Computed values

monoclinic strontium hafnium ruthenium oxide (Sr2HfRuO6) [C2/m] ((001) plane strained biaxially by +3%) was studied in MS2, where its DOS near EF (about ±0.2 eV) equals 0.141 states/eV per atom, its spin polarization around the Fermi energy equals -95.52 % and its maximum local spin moment equals 1.468 μ_B.
Ti3VSi4 [Pmmm] (-1.2% uniaxial strain along [100]) was studied in DFT-PBEsol, where its DOS near EF (about ±0.2 eV) equals 0.602 states/eV per atom and its tension-positive uniaxial stress equals -1.913 GPa.
Within DFT-PBEsol, a two-dimensional (2D) nanosheet of Nb3SnSe2S6 (+1.5% equibiaxial in-plane strain) (remark: doubtful) is found to have a DOS near EF (about ±0.2 eV) of 0.410 states/eV per atom.
monoclinic manganese iron germanide (MnFeGe2) [P2_1] was studied in DFT (LDA), where its DOS near EF (about ±0.2 eV) equals 0.877 states/eV per atom, its spin polarization around the Fermi energy equals -46.80 % and its maximum local spin moment equals 1.845 μ_B.